DFT results

DFT (PBEsol) gives Au2Ga2Te3Se [C2] (remark: doubtful: the cell and its end members may not have kept one structure) a mixing energy relative to AuGaTe2 and AuGaSe2 in the I-42d structure of 7.667 meV/atom.